Calculated properties

Nb5 Ni1 (P4/mmm); HSE06; ΔEf: 0.0 eV/atom
Al1 In2 N4 Sc1 (R3m); PBEsol; static dielectric constant: 35
FeNiSi2 (P4/mmm); r2SCAN; density of electronic states g(E) within roughly 0.2 eV on either side of the Fermi level: 0.271 states/eV per atom; average band velocity magnitude at EF: 5.936 10⁵ m/s; spin polarization near the Fermi level: -9.94 %; maximum local spin moment: 1.374 μB
RhGa2In (I-4m2); vdW-DF2; ΔEf: 0.0 eV/atom
K1 Li2 Sb1 (R-3m); PET-OMAD-S+D3(BJ) (machine-learned potential); volume: 24 Å3/atom
In4Se3 (R-3m); LDA; volume: 25 Å3/atom
As1 Hf2 Nb1 (P4/mmm); PBEsol; K0: 145 GPa
Mo1 S2 (R-3m); rVV10+SOC; density of electronic states g(E) within roughly 0.2 eV on either side of the Fermi level: 0.462 states/eV per atom